Computed values

r2SCAN+U shifted to the HSE06 gap run on CoRhF6 (P-1) finished: refractive index in the long-wavelength limit = 2.25, clamped-ion dielectric permittivity ε(∞) = 5.17, refractive index at a wavelength of 589 nm = 1.72, birefringence in the long-wavelength limit = 0.793, double refraction for 589 nm light = 0.991, direct-transition absorption onset at α = 1 × 10⁴ cm⁻¹ = 1.10 eV
r2SCAN+U run on Ce₆PuO₁₂ (R-3, no. 148) finished: n(Ce 4f) per atom summed over filled states = 1.0, DOS-weighted average of E − E_F over occupied Ce 4f states = -1.07 eV
r2SCAN+rVV10 run on CaIrF6 (C2/m) finished: magnitude of m_s(Ir) with SOC = 0.03 μB
r2SCAN+SOC run on MgCrV₃S₈ (R3m, no. 160) finished: orbital magnetic moment of chromium with spins along c = -0.018 μB, chromium orbital moment m_orb for S ∥ a = -0.017 μB
r2SCAN shifted to the HSE06 gap run on Ag₂P₂O₇ (C2/c, no. 15) finished: linear absorption coefficient (direct transitions, 589 nm) = 5.2 per μm
r2SCAN run on NaC₂O₃N₂H₃ (P2₁/m, no. 11) finished: Na a-axis RMS displacement at 298 K = 0.138 Å, rms vibrational amplitude of Na in the b direction at 298 K = 0.139 Å, Na c-axis RMS displacement at 298 K = 0.140 Å, C a-axis RMS displacement at 298 K = 0.118 Å, rms vibrational amplitude of C in the b direction at 298 K = 0.171 Å, C c-axis RMS displacement at 298 K = 0.097 Å
r2SCAN+SOC run on VHBr₄ (C2/c, no. 15) finished: magnetic anisotropy energy density = 0.021 MJ/m³, magnetocrystalline energy = 0.023 meV per magnetic atom
r2SCAN+rVV10 run on CuAuGa₂Te₄ (I-4, no. 82) finished: Au quadrupolar coupling constant C_Q (absolute value) = 10.3 MHz, maximum gold nuclear quadrupole resonance (NQR) frequency = 5.13 MHz
r2SCAN run on Ca₅Ge₂As (I4/mcm, no. 140) finished: n(Ge 4s) per atom summed over filled states = 1.6, Ge 4s-band center vs. VBM (occupied states) = -8.06 eV, n(Ge 4p) per atom summed over filled states = 4.1, Ge 4p-band center vs. VBM (occupied states) = -1.76 eV, n(As 4s) per atom summed over filled states = 1.8, As 4s-band center vs. VBM (occupied states) = -10.48 eV
r2SCAN run on Ni5Pt2 (C2/m) finished: EFG tensor eigenvalue V_zz for Pt = 3.51 ×10²¹ V/m², η_Q(Pt) = 0.27
r2SCAN run on Ba3Lu2IrO9 (P-3m1) finished: Ir quadrupolar coupling constant C_Q (absolute value) = 31.4 MHz, maximum iridium nuclear quadrupole resonance (NQR) frequency = 16.1 MHz
r2SCAN with HSE06 band edges run on IrV₃O₉ (C2/c, no. 15), Mo_{V}, 4e (0, 0.47, 0.25), under optimal growth conditions for forming this defect finished: formation energy ΔE_f with the Fermi level at the center of the bandgap = 0.89 eV